First-principles data

## K2OsO2F4 (space group C2/m)
DD-r2SCANH results
calculated minimum direct energy gap: 5.715 eV

## C6H6INO (space group P2_1)
r2SCAN+rVV10+SOC results
remark: doubtful
conduction-band effective mass: 4.65 m₀

## OSeSn (space group P3_1)
DFT-r2SCAN results
elastic Debye temperature θ_D: 172.5 K

## LiPbRhTi (space group F-43m)
DFT-HSE06 results
atomic volume: 15.8 Å³ per atom

## Nb11W (space group Immm), uniaxial ε_[010] = +1.5%, ε_⊥ = 0
DFT-PBEsol results
calculated band gap: 0.00 eV

## ordered In0.5Ga0.5P0.5As0.5 (space group Cm), uniaxial ε_[001] = +3%, ε_⊥ = 0
DFT-PBEsol results
calculated band gap: 0.00 eV

## Mo2S8Ti (space group P-3m1), at 1 GPa
r2SCAN+D3(BJ) results
relative volume change: -3.922 %

## Al5Co2Ti (space group P2/m)
DFT-PBEsol results
elastic Debye temperature θ_D: 505.6 K